We ran r2SCAN+rVV10 on the (001) surface of CuZn2GaTe4 (space group I-42m) (ending in half a plane of Zn over 2 Te) and found that its outer atoms move out from slab middle (Zn) is -1.39 Å.

We ran r²SCAN on the (10-14) facet of scandium indium oxide (ScInO3) (space group R-3) (O termination above 2 O) and found that its outer atoms move out from slab middle (O) is -0.13 Å.